First-principles data

| Formula | Symmetry | System | Theory | Remark | Formation energy [eV] |
|---|---|---|---|---|---|
| ordered Cd₀.₆₂₅Hg₀.₃₇₅Te | P4̄ | V(Cd) (q = 0) center (site 1 of 4), 32-atom cell, from the pure elements | DFT-HSE06 | doubtful: it includes the strain energy of another functional's geometry | 3.2 |
| La₂CN₃Cl | Cmmm | V(La) (q = 0) center (6-fold site), 28-atom cell, from the pure elements | DFT-HSE06 | - | 6.7 |
| WMo₅N₆ | R32 | V(Mo) (q = 0) center (site 1 of 3), 48-atom cell, from the pure elements | DFT-HSE06 | doubtful: it includes the strain energy of another functional's geometry | -1.5 |
| RhPdO₂ | R3̄m | Rh(Pd) (q = 0) center, 28-atom cell, from the pure elements | DFT-HSE06 | doubtful: it includes the strain energy of another functional's geometry | 0.4 |
| TiHfTaSe₆ | P1 | V(Se) (q = 0) center (next to 2 Hf and 1 Ta), 36-atom cell, from the pure elements | HSE06+D3(BJ) | doubtful: it includes the strain energy of another functional's geometry | 3.3 |
| TaPd7 | C2/m | neutral Pd vacancy (next to 8 Pd and 4 Ta), 32-atom cell, Pd-rich | DFT-r2SCAN | - | 1.7 |
| strontium hafnate (SrHfO₃) | R3̄ | Hfᵢ (q = 0) center, 30-atom cell, from the pure elements | r2SCAN-L | - | 4.1 |
| TaMo₃Se₄Te₄ | P1 | Te(Se) (q = 0) center (site 2 of 4), 24-atom cell, from the pure elements | PET-OMat-S (machine-learned potential) | doubtful: it includes the strain energy of another functional's geometry | 0.9 |